Simulation summary

Cu2InScO4 [No. 12] (at the lattice parameters of Cu2InAlO4) was studied in HSE06, where its computed smallest direct gap equals 3.138 eV.
Within r2SCANh, ordered BaSe0.25Te0.75 [No. 47] is found to have a computed smallest direct gap of 2.498 eV.
InAlPAs [P3m1] was studied in HSE06, where its computed smallest direct gap equals 2.058 eV.
Within GW (G₀W₀@HSE06), CsZnBiF6 [No. 149] (biaxially strained by -0.5% in the (10-10) plane) is found to have a computed smallest direct gap of 8.174 eV.
Within HSEsol, NaYIn2I6 [R3] is found to have a computed smallest direct gap of 3.515 eV.
Within PBEsol, YSc2InN4 [P4mm] (+1.5% biaxial strain in the (001) plane) is found to have a computed smallest direct gap of 0.352 eV.
SbBr3 [P-1] was studied in GW (G₀W₀@HSE06), where its computed smallest direct gap equals 3.456 eV.
SnTaNbO6 [No. 8] (biaxially strained by -0.5% in the (001) plane) was studied in HSE06, where its computed smallest direct gap equals 3.929 eV, its E_strain equals 0.340 meV/atom and its average in-plane normal stress (+ tensile, − compressive) equals -0.763 GPa.
Within LDA, CsScS2 [No. 194] (uniaxial ε_[1-100] = -4.5%, ε⊥ = 0) is found to have a computed smallest direct gap of 2.070 eV.
aluminium sulphide [No. 12] (biaxially strained by -2% in the (001) plane) was studied in r2SCAN+D3(BJ), where its computed smallest direct gap equals 2.760 eV. Experimentally, unstrained Al2S3 (P61) has a band gap of 4.1 eV.
Ag2AcLaSe4 [P2/m] was studied in DSH, where its computed smallest direct gap equals 3.111 eV.
Sc2YAl2N5 [No. 160] (biaxially strained by +1.5% in the (0001) plane) was studied in HISS, where its computed smallest direct gap equals 2.934 eV, its E_strain equals 8.010 meV/atom and its average in-plane normal stress (+ tensile, − compressive) equals 7.875 GPa.
Within DD-r2SCANH, BaMg3O4 [No. 65] is found to have a computed smallest direct gap of 5.103 eV.
IrSbSe [No. 31] was studied in PBEsol, where its computed smallest direct gap equals 0.768 eV.
YAgTe2 [No. 113] was studied in HSE06, where its computed smallest direct gap equals 1.509 eV.
Within HSE06, Zr2GeTiO8 [No. 82] is found to have a computed smallest direct gap of 5.195 eV.
Within PBEsol, AuTaO3 [No. 167] is found to have a computed smallest direct gap of 1.087 eV.
ordered RbLi2P0.5Sb0.5 [No. 25] (at the lattice parameters of Cs2Li4PSb) was studied in mBJ, where its computed smallest direct gap equals 1.363 eV.
RbSrSb [P4/nmm] (on the lattice of RbSrAs) was studied in HSE06, where its computed smallest direct gap equals 2.203 eV.
AlSiO3 [P-31m] was studied in HSE06, where its computed smallest direct gap equals 7.188 eV and its hole effective mass (harmonic mean over directions) equals 0.790 mₑ.
ZrS2 [P63mc] (-4.5% biaxial strain in the (0001) plane) was studied in RS-DDH, where its computed smallest direct gap equals 2.040 eV.
SrCaNCl [No. 166] was studied in HSE06, where its computed smallest direct gap equals 3.188 eV.
LuAlTa2O8 [Cmmm] (on the lattice of ScAlTa2O8) was studied in r²SCAN, where its computed smallest direct gap equals 2.886 eV.
Mg2PbS3 [P-3m1] (+2% biaxial strain in the (0001) plane) was studied in TASK, where its computed smallest direct gap equals 3.161 eV.